{"formula": "PbSb", "sg": "P4/mmm", "xc": "optB88-vdW", "remark": "doubtful", "density of states within about 0.2 eV of the Fermi level [states/eV per atom]": 0.697, "mean Fermi velocity [10⁵ m/s]": 10.31}
{"formula": "cubic Laves phase V2Hf", "xc": "r2SCAN+SOC", "density of states within about 0.2 eV of the Fermi level [states/eV per atom]": 2.202}
{"formula": "ZrHf4C2N3", "sg": "Imm2, no. 44", "case": "+0.5% (001) biaxial strain", "xc": "PBE+SOC", "density of states within about 0.2 eV of the Fermi level [states/eV per atom]": 0.268}
{"formula": "CrNb2Hf2N5", "sg": "I4/mmm, no. 139", "case": "-2.4% (001) biaxial strain", "xc": "r²SCAN", "density of states within about 0.2 eV of the Fermi level [states/eV per atom]": 0.331, "spin polarisation near the Fermi level [%]": 13.02, "largest spin moment on one atom [μB]": 2.869}